gaseous Mg(NMe2), name: (dimethylamido)magnesium | ωB97M-V without VV10//ωB97X-D3(BJ) | dipole moment μ: 1.70 D
a single Ru adatom on Ta(110) with Ag in a quarter of its top layer | transition-state theory on r²SCAN+rVV10 (remark: not checked against measurements; the added element's arrangement is assumed; the prefactor is assumed, and may be tenfold off) | exchange frequency per pathway with a surface atom at 25 °C: 8.3e-15 s⁻¹ | exchange frequency per pathway with a surface atom at 100 °C: 1.8e-09 s⁻¹ | exchange frequency per pathway with a surface atom at 250 °C: 0.0021 s⁻¹ | exchange frequency per pathway with a surface atom at 400 °C: 4.9 s⁻¹
reactant complex of the gas-phase abstraction Ni(tmeda)Cl2 + SiH3 → Ni(tmeda)Cl + SiH3Cl, doublet; tmeda: tetramethylethylenediamine | PW6B95-D3(BJ)//ωB97X-D3(BJ) (remark: not checked against measurements) | relative enthalpy ΔH at 298 K (isolated reactants taken as zero): -120.3 kJ mol⁻¹
CHC + O → C2 + OH reaction with all species adsorbed on Cu(111) | harmonic transition-state theory on optB88-vdW//rev-vdW-DF2 (remark: the same calculation in rev-vdW-DF2 missed its lab check on barriers) | lg(kf/s⁻¹) at 200 °C, site-normalised, unit coverages: 4.9 | lg(kf/s⁻¹) at 300 °C, site-normalised, unit coverages: 6.4 | lg(kf/s⁻¹) at 400 °C, site-normalised, unit coverages: 7.4 | log10 of the backward rate constant in site⁻¹ s⁻¹ at 300 °C and unit coverages: 6.3
V_O–H complex near the a-Al2O3/a-InGaZnO4 interface, distance from interface 1 into the amorphous Al2O3: 2.0 Å | HSE06 hybrid DFT (remark: one site in one model; a lower structure may be missing; the passivant doesn't stay bonded at the defect; includes a wider rearrangement of the stack; its depth differs with its charge; not checked against measurements) | binding energy of H relative to a free H atom (positive if bound), Fermi level at the VBM of amorphous InGaZnO4: 6.72 eV | binding energy Eb referenced to an isolated H atom, positive for a bound state, for the Fermi level at the middle of the amorphous InGaZnO4 band gap: 5.41 eV | binding energy Eb referenced to an isolated H atom, positive for a bound state, for the Fermi level at the conduction band minimum of amorphous InGaZnO4: 4.10 eV
gaseous AlH2(NEtMe), name: (ethylmethylamido)dihydridoaluminium | ωB97M-V//ωB97X-D3(BJ) | proportion of N 2p character in the vertically ionised molecular orbital: 69 % | proportion of H 1s character in the vertically ionised molecular orbital: 13 % | proportion of C 2p character in the vertically ionised molecular orbital: 8 % | proportion of Al 3p character in the vertically ionised molecular orbital: 7 % | root-mean-square radius of the orbital emptied on vertical ionisation: 1.5 angstrom
CaNiGa2 (Cmcm), r2SCAN structure, axes a < c < b | LAK + Boltzmann transport with a constant mean free path (remark: the same calculation in r2SCAN missed its lab check) | ordinary Hall coefficient R0 at 295 K in a weak field parallel to a (negative for electron-like carriers): -0.290 ×10⁻¹⁰ m³/C | ordinary Hall coefficient R0 at 295 K in a weak field parallel to b (negative for electron-like carriers): 2.78 ×10⁻¹⁰ m³/C | low-field ordinary Hall coefficient RH at 295 K for B ∥ c: -1.23 ×10⁻¹⁰ m³/C | direction-averaged initial slope dρ_H/dB of the ordinary Hall resistivity at 295 K (negative if electron-like): 0.420 ×10⁻¹⁰ m³/C
ferroelectric LiTaO3, tantalum-site boron | G0W0 from r²SCAN + r²SCAN relaxation energies (remark: the carriers may be the host's own; a charge may not be stable; the host's gap is unsure; the carriers probably lie mostly on the host's atoms; a doubtful quasiparticle; not converged with the cell's size; not checked against measurements) | (4+/3+) CTL above the VBM: 0.01 eV
the second intermediate in the aqueous oxidation of the Ge-Si bond of Ge(OSiH3)3-SiH3 (a cluster model of SiGe under its native oxide) by H2O2, 3 further explicit waters, etchant at 1 mol/L, multistep oxidation; at this point: with the bond broken and nothing in its place | ωB97M-V/SMD//B3LYP-D4 | intrinsic atomic orbital partial charge on the central germanium atom: 0.86 e | q_IAO(leaving Si): 1.02 e
non-crystalline Al2O3 with 7.2 F atoms per square nanometre, ligand transfer F* + SiHCl(CH3)2 → H* + SiFCl(CH3)2, which hands H to a top Al atom (originally bonded to 2 O and 2 F), periodic surface cell, 1.11 nm² in area | r²SCAN+rVV10 (remark: one patch of a glass that a learned potential made; the surface is metastable, as it has a lower form) | H-Al separation at the saddle point (bond formed in the reaction): 1.76 angstrom | Si-F separation at the saddle point (bond formed in the reaction): 2.02 angstrom | interatomic Si-H distance in the activated complex (bond cleaved by the reaction): 1.62 angstrom | interatomic F-Al distance in the activated complex (bond cleaved by the reaction): 1.76 angstrom | lower bound on the imaginary frequency of the first-order saddle point: 104 cm^-1
wurtzite GaN (P63mc, No. 186), defect pair of a vacant gallium site and a vacant nitrogen site, charge +2, spin 1, about Cs symmetry, nucleus: Ga with 4 N at 1.92 to 1.95 Å, 1.92 Å from the atom with the most spin, mean of 2 alike | HSE06 hybrid DFT (remark: the isotropic part lacks core polarization) | gallium-69 contact hyperfine constant: -53.2 MHz | anisotropic part (A∥ − a_iso)/2 of the ⁶⁹Ga hyperfine interaction: -0.50 MHz
low-density amorphous structure of InGaZnO4 at 4.75 grams per cubic centimetre, Zn atom (bonded to 4 O; 3.82 Å from the defect) at an O vacancy (charge +2; the missing O was bonded to 1 In and 2 Ga; nearest metals In at 2.0 Å, Ga at 2.7 Å, Ga at 3.0 Å, Ga at 3.2 Å and Ga at 3.7 Å) | HSE06 on r²SCAN geometries (remark: such values missed their lab check; a learned potential made the glass; includes a lasting rearrangement of the glass) | ⁶⁷Zn quadrupole coupling constant (C_Q): 32.3 MHz
reaction MoO2Br2(g) + 5/2 Si2H6(g) → MoSi2(s) + SiBr2(g) + 2 SiO(g) + 15/2 H2(g) | r²SCAN+rVV10//rev-vdW-DF2 (remark: this method missed its lab check, putting depositions too far uphill) | electronic energy change of the reaction, ΔE: 1.88 eV | Gibbs reaction energy at 200 °C, all gases at 1 bar each: -2.27 eV | Gibbs reaction energy at 300 °C, all gases at 1 bar each: -3.06 eV | Gibbs reaction energy at 400 °C, all gases at 1 bar each: -3.85 eV
bare Ir(111), O atom (in CO; bonded to C; one of 2 alike) of reacted Cr(CO)6 (split into C4CrO4 (on Ir) and 2 × CO (on Ir)), coverage 0.98 per nm² | r²SCAN on r²SCAN+rVV10 geometries (remark: other products may be lower) | O Bader charge (ground state): -1.10 e | Bader charge of O with the core hole (hole charge included): -0.69 e | ΔN_Bader of the adsorbate (core-hole state minus ground state, overestimates charge transfer): 0.97
antipolar orthorhombic (Pbca) Hf0.5Zr0.5O2 with Ga on 6.25% of the cation sites and compensating vacancies on 1.56% of the O sites, clamped to the polar phase's (111) plane at +3% biaxial strain, in its own lowest orientation, one quasi-random Hf15Zr15Ga2O63 cell | GGA-PBEsol (remark: not checked against measurements) | pseudocubic lattice parameter, shortest axis: 5.072 angstrom | length of the middle pseudocubic axis: 5.116 angstrom | max(apc, bpc, cpc): 5.270 angstrom
(110) face of bare molybdenum, ordered monolayer of the carboxylic acid C13H23F3O2 (R-COOH → RCOO* + ½ H2, R = 12,12,12-trifluorododecyl), coverage 4.09 molecules nm⁻², 2 per surface cell | r²SCAN+rVV10 on rev-vdW-DF2 geometries (remark: not checked against measurements) | work function of the bare surface: 4.77 eV
isolated slab with 8 metal-atom layers built from bulk ferroelectric Pca21 Hf0.5Zr0.5O2 in the (101) orientation, [001] polar axis, Hf and Zr on alternating atomic planes, H2O adsorbed on both surfaces at 1 per 37 Å² each | r²SCAN+rVV10 (remark: not checked against measurements; it may have no barrier to the lower form; only metastable) | ⟨q_Bader⟩ of cations in cation layer 7 (numbered from the surface that P points to): 2.66 e | ⟨q_Bader⟩ of cations in cation layer 8 (numbered from the surface that P points to): 2.64 e
wurtzite AlN, nitrogen-site phosphorus, charge +1, spin 1/2, about C3v symmetry, nucleus: Al with 4 N at 1.86 to 1.92 Å, 4.79 Å from the atom with the most spin, mean of 3 alike | r²SCAN on HSE06 geometries (remark: the sign means little, as η is near 1) | ²⁷Al nuclear quadrupole coupling constant (NQCC): 5.21 MHz
Ru(cyclo[C(CHCH3)CHCHCHCH]) adsorbed on Ru(0001) | rev-vdW-DF2 | minimum Ru(ads)-Ru(surf) bond distance: 2.29 angstrom | minimum adsorbate–surface C–Ru distance: 2.12 angstrom | largest C-C bond length inside the adsorbate: 1.51 angstrom | length of the Ru–C bond in the adsorbed state: 2.06 angstrom | length of the C–H bond in the adsorbed state: 1.15 angstrom
Mg-doped wurtzite ZnO with Mg on 50% of cation sites, (0001) film, -2% biaxial strain, one Zn24Mg24O48 SQS | r²SCAN+rVV10 (remark: not checked against measurements) | thickness-extensional coupling factor squared, k_t²: 9.0 %
anatase-type TiO2 containing 1 oxygen vacancy and 2 Ti-site Al for every 8 formula units, lowest arrangement found, (101) film at 0% biaxial strain, space group P-1, the ideal anatase cell's axes | GGA-PBEsol (remark: not checked against measurements; the anatase cell is partly reconstructed; for one orientation of the dopants) | a: 3.428 angstrom | cell parameter along the b axis: 3.646 angstrom | c-axis lattice constant: 10.265 angstrom | Vf.u.: 31.32 Å^3 | largest absolute difference between a cell angle and 90°: 12.0 °
five-coordinate site of ScF3(100), reaction Sc* + F* + Hacac(g) → Sc(acac)* + HF(g) at a top Sc atom (originally bonded to 5 F), periodic surface cell, 1.62 nm² in area | HSE06-D3(BJ)//r²SCAN+rVV10 (remark: not checked against measurements) | reaction energy of the ligand's uptake: -0.93 eV
isolated neutral P–V atom pair, for the lowest-energy unrestricted determinant found | scalar-relativistic r²SCAN | total spin squared ⟨S²⟩ at an interatomic distance of 1 Å: 6.01 | total spin squared ⟨S²⟩ at an interatomic distance of 1.1 Å: 6.01 | total spin squared ⟨S²⟩ at an interatomic distance of 1.2 Å: 6.02 | total spin squared ⟨S²⟩ at an interatomic distance of 1.3 Å: 6.03 | total spin squared ⟨S²⟩ at an interatomic distance of 1.4 Å: 6.04 | total spin squared ⟨S²⟩ at an interatomic distance of 1.5 Å: 2.02
clean NiSi(010) surface (indexed in Pnma with b as the shortest axis), C atom (bonded to 3 H and Al, and to Ni of the surface; C-Al 2.08 Å, C-surface Ni 2.20 Å) of intact adsorbed AlMe3, adsorbed at an areal density of 0.89/nm² | r²SCAN ΔSCF on r²SCAN+rVV10 geometries (remark: not checked against measurements; the thin slab distorts; the surface is metastable, as it has a lower form; at best metastable, as a reacted form is lower) | C 1s core-electron binding energy shift (ΔCEBE) relative to C attached to 3 H and Al in an isolated Al(CH3)3 molecule, once the adsorbate-free surface's work function is added: -1.18 eV | initial-state part of the C 1s shift (relative to C bonded to 3 H and Al in gaseous AlMe3, after adding the adsorbate-free surface's work function): 1.46 eV | final-state (screening) part of the C 1s shift (relative to C bonded to 3 H and Al in gaseous AlMe3, after adding the adsorbate-free surface's work function): -2.64 eV